Calculated properties

When ScV2Ni2N5 (space group Cmmm) is calculated with DFT (r2SCAN) (remark: doubtful: it includes the strain energy of another functional's geometry), the energy of mixing from ScV4N5 and ScNi4N5 in the P4/mmm structure is -76.53 meV/atom.